{"formula": "KAgS", "sg": "Cmcm", "xc": "DFT-HSE06", "computed minimum direct band gap [eV]": 3.40, "D_calc [g cm⁻³]": 3.57, "energy relative to competing phases [meV per atom]": 34}
{"formula": "orthorhombic ZrBr4", "sg": "Cmmm, No. 65", "xc": "DFT-HSE06", "computed minimum direct band gap [eV]": 2.26}